Computed values

[HSE06] Sc₂GaN₃ (#139): theoretical band gap = 1.48 eV
[PBEsol] GeSi₂C₂Sn(112̄0) surface (#156), film thickness 3.5 Å: surface energy = 0.91 J/m²
[PET-OMAD-S (machine-learned potential)] YScCu₂ (#123): elastic Debye temperature = 313.9 K
[PBE+D3(BJ)] InOBr (indium oxybromide) (#59), 2D form, layer count 2 (remark: doubtful): hole mass (harmonic mean over directions) = 1.333 m_e
[PBE] WAlBi (#107): density of states within about 0.4 eV of the Fermi level = 0.356 states/eV per atom
[PBEsol] germanium(IV) sulfide-II(1 1 0) surface, film thickness 5.9 Å: electron affinity = 4.64 eV
[PET-OMat-S (machine-learned potential)] MgCdTe₂(112̄0) surface (#156), film thickness 9.3 Å: surface energy = 0.21 J/m²
[PBEsol] AuCuSn₂(0 1 0) surface (#44), film thickness 5.2 Å: mean distance to the nearest neighbour = 2.636 Å, distance between the film's outermost nuclei = 4.686 Å, shortest distance between two atoms = 2.414 Å
[AM05] Al₂InGa₃AsN₅ (#143) (remark: doubtful: it includes the strain energy of another functional's geometry): energy of mixing from Al2InGa3As6 and Al2InGa3N6 in the P31m structure = 113.2 meV/atom
[PBEsol] RuCuAl₄ (#97), substitutional silicon on the aluminum site (SiAl), substituted fraction x = 1/16: density of states within about 0.4 eV of the Fermi level = 0.474 states/eV per atom
[r2SCAN] InTeI, substitutional antimony on the tellurium site (SbTe) in a sheet, 25% Sb substitution (remark: doubtful: the cell isn't fully relaxed): net spin moment of the cell = 1 μB, largest spin moment on one atom = 0.198 μB
[PBE] In₂GaSb₃ (#156), neutral interstitial copper atom (Cuᵢ), 24-atom supercell: density of states within about 0.4 eV of the Fermi level = 0.104 states/eV per atom